r²SCAN predicts that CrAuSe4 (P2/m) (spins up-up-down) has a magnetization M of 0.17 μ_B/atom.
M08-SO predicts that HgCdSTe (R3m) (+2% biaxial strain in (0001), no Poisson relaxation) has a calculated energy gap of 1.59 eV.
PET-OMAD-S (machine-learned potential) predicts that LiAu2Al (Fm-3m) (at the lattice parameters of ZrAu2Al) has a polycrystalline longitudinal elastic wave velocity vl of 2.568 km s⁻¹, a transverse wave speed cT in a polycrystalline solid of 1.303 km s⁻¹ and a Debye temperature from elastic constants of 166.9 K.
r²SCAN predicts that LaZnGa3 (I-4m2) (strained +3.6% in shear between [100] and [001]) has a nearest-neighbor distance averaged over all atoms of 2.662 Å, a shortest La nearest-neighbour distance of 3.266 Å and a first-shell La bond distance (max.) of 3.548 Å.
PBEsol predicts that Co3In2 (P-3m1) has an average volume per atom of 15.2 Å3/atom.
r2SCAN0 predicts that CaCdCu4O6 (P21/m) (remark: doubtful: the k-points may have missed a band edge, or a crossing of bands) has a calculated lowest direct band-gap energy E_dir of 0.334 eV.
PET-OMat-S (machine-learned potential) predicts that Hf6AlGaN2 (Amm2) (uniaxial strain ∥ [001]: +1.6%, transverse dimensions constant) has a total energy per atom referenced to zero strain of 2.857 meV/atom and a uniaxial stress (+ tensile, − compressive) of 3.294 GPa.
PBEsol predicts that Na3TaSeTe3 (R3m) has an elastic modulus C33 of 34.36 GPa, an elastic modulus C44 of 5.98 GPa, a VRH Poisson's ratio of 0.369, a polycrystalline longitudinal elastic wave velocity vl of 2.316 km s⁻¹, a transverse wave speed cT in a polycrystalline solid of 1.055 km s⁻¹ and a Debye temperature from elastic constants of 114.5 K.